DFT results

r2SCAN predicts that a neutral Cs vacancy (6-fold site) in Cs3GeF7 (P4/mbm) (44-atom cell) has a net spin moment of the cell of 1 μB and a largest spin moment on one atom of 0.314 μB.
PBEsol gives a neutral fluorine vacancy in RhYF6 (R-3, No. 148) (cell size N_atoms = 32) a net spin moment of the cell of 1 μB and a largest spin moment on one atom of 0.638 μB.
PBEsol gives TiW3N4 (Imm2) a density of states within about 0.4 eV of the Fermi level of 0.382 states/eV per atom.
r2SCAN predicts that a neutral oxygen self-interstitial in CoIrSrO6 (P312, No. 149) (cell size N_atoms = 27) has a density of states within about 0.4 eV of the Fermi level of 0.440 states/eV per atom, a net spin moment of the cell of 0.032 μB and a largest spin moment on one atom of 0.956 μB.
PBEsol predicts that palladium replacing silver in AgRu4MoNb2 (P4/mmm, No. 123) (1/4 substitution) has a density of states within about 0.4 eV of the Fermi level of 0.938 states/eV per atom.
r2SCAN-L gives a neutral tin antisite on the silver site (site 2 of 2) in SnAg2Sb (P2_1/m, No. 11) (cell size N_atoms = 32) a density of states within about 0.4 eV of the Fermi level of 0.385 states/eV per atom.
PBEsol gives Y2AsSb (R-3m) a density of states within about 0.4 eV of the Fermi level of 0.172 states/eV per atom.
PBEsol predicts that an isolated sheet of SnZrS2Se2 (biaxially strained in-plane by -0.5%) has a density of states within about 0.4 eV of the Fermi level of 0.172 states/eV per atom.